{"formula": "non-crystalline In–Ga–Zn oxide with [In]:[Ga]:[Zn] = 3:1:1", "case": "Ga atom (bonded to 4 O; 3.60 Å from the defect) at an O vacancy with one H 2.7 Å away (charge -1; as H on metal; the missing O was bonded to 2 In and 1 Ga; the metals nearest to the vacant site are In at 1.5 Å, Ga at 1.7 Å, In at 2.9 Å, Zn at 3.2 Å and In at 3.3 Å)", "xc": "r²SCAN", "remark": "not checked against measurements; a learned potential made the glass; metals trap two of the electrons, and in HSE06 such forms are almost never as stable as charge +1; includes a lasting rearrangement of the glass; without the cell's charged background, about 0.2 eV higher per unit of positive charge; with the core hole its sign may differ", "initial-state Ga 1s binding-energy shift (relative to its element's mean in the defect-free film) [eV]": -0.06, "initial-state Ga 1s binding-energy shift (relative to the same atom without the defect) [eV]": -0.03}
{"formula": "amorphous gallium zinc oxide with an atomic Ga:Zn ratio of 2:1", "case": "Ga atom (bonded to 5 O; 3.46 Å from the defect) at an O vacancy holding two H (charge 0; as two H on metals; the missing O was bonded to 2 Ga and 2 Zn; nearest metals Zn at 1.7 Å, Ga at 2.0 Å, Ga at 2.2 Å, Zn at 2.4 Å and Zn at 3.5 Å)", "xc": "r²SCAN", "remark": "not checked against measurements; a learned potential made the glass; with the core hole its sign may differ", "initial-state Ga 1s binding-energy shift (relative to its element's mean in the defect-free film) [eV]": -0.27, "initial-state Ga 1s binding-energy shift (relative to the same atom without the defect) [eV]": 0.07}
{"formula": "InGaZnO4 (amorphous, quench rate = 3 K/ps)", "case": "Ga atom (with a share of the trapped electrons; neighbours O at 1.87, 1.90 and 1.91 Å; nearest metal Ga at 2.54 Å; 1.59 Å from the defect) at an O vacancy with one H 2.2 Å away (charge -1; as H on metal; the missing O was bonded to 2 Ga and 1 Zn; the metals nearest to the vacant site are Ga at 1.6 Å, Ga at 1.6 Å, Zn at 2.1 Å, Ga at 3.2 Å and Zn at 3.4 Å)", "xc": "r²SCAN", "remark": "not checked against measurements; a learned potential made the glass; metals trap two of the electrons, and in HSE06 such forms are almost never as stable as charge +1; without the cell's charged background, about 0.2 eV higher per unit of positive charge; with the core hole its sign may differ", "initial-state Ga 1s binding-energy shift (relative to its element's mean in the defect-free film) [eV]": 0.13, "initial-state Ga 1s binding-energy shift (relative to the same atom without the defect) [eV]": -0.03}
{"formula": "non-crystalline In–Ga–Zn oxide with [In]:[Ga]:[Zn] = 1:1:2", "case": "Ga atom (bonded to 4 O; 3.51 Å from the defect) at an O vacancy holding one H (charge -1; as H on metal; the missing O was bonded to 1 In, 1 Ga and 2 Zn; nearest metals In at 1.7 Å, Zn at 2.1 Å, Zn at 2.2 Å, Ga at 2.6 Å and Ga at 3.5 Å)", "xc": "r²SCAN", "remark": "not checked against measurements; a learned potential made the glass; metals trap two of the electrons, and in HSE06 such forms are almost never as stable as charge +1; without the cell's charged background, about 0.2 eV higher per unit of positive charge; with the core hole its sign may differ", "initial-state Ga 1s binding-energy shift (relative to its element's mean in the defect-free film) [eV]": 0.70, "initial-state Ga 1s binding-energy shift (relative to the same atom without the defect) [eV]": 0.12}